- monoclinic Mg₃Os₂O₈ (C2/m, monoclinic), (100)-oriented surface: r²SCAN surface formation energy 1.2 J/m2
- cubic MgRuAl₂ (Fm3̄m, cubic), (111)-oriented surface: r²SCAN surface formation energy 1.1 J/m2
- hexagonal NdSiC₆ (P6/mmm, hexagonal), (0001)-oriented surface: r2SCAN+rVV10 surface formation energy 0.2 J/m2
- hexagonal BaReO₃ (P6₃/mmc, hexagonal), (101̄0)-oriented surface: r²SCAN surface formation energy 1.3 J/m2
- triclinic Y₂MgNSe₂F (P1̄, triclinic), (201)-oriented surface: r²SCAN surface formation energy 0.6 J/m2
- tetragonal TaW₇ (P4/mmm, tetragonal), (112)-oriented surface: r²SCAN surface formation energy 3.5 J/m2
- tetragonal Ca₂HfO₄ (P4₁22, tetragonal), (100)-oriented surface: r²SCAN surface formation energy 1.2 J/m2
- tetragonal MgAu₃ (I4/mmm, tetragonal), (112)-oriented surface: r²SCAN surface formation energy 1.0 J/m2
- MoCd7As16 (I222), (011) surface: r²SCAN surface formation energy 0.5 J/m2
- orthorhombic CuReO₄ (Pnma, orthorhombic), (011)-oriented surface: r2SCAN+U+rVV10 surface formation energy 0.4 J/m2
- orthorhombic FeSi (Pnma, orthorhombic), (011)-oriented surface: r²SCAN surface formation energy 1.9 J/m2
- Ni3B (Pnma), (010) surface, no spin: r2SCAN+rVV10 surface formation energy 3.0 J/m2
- tetragonal Ta₃Cd (P4/nmm, tetragonal), (001)-oriented surface: r²SCAN surface formation energy 0.9 J/m2
- Bi2TeS2 (Pnma), (100) surface: r2SCAN+rVV10 surface formation energy 0.2 J/m2
- trigonal SbSiAs₄Te₃ (P3̄, trigonal), (0001)-oriented surface: r²SCAN surface formation energy 0.0 J/m2
- hexagonal Bi₂Nb₃S₆ (P6₃/mcm, hexagonal), (0001)-oriented surface: r²SCAN surface formation energy 0.4 J/m2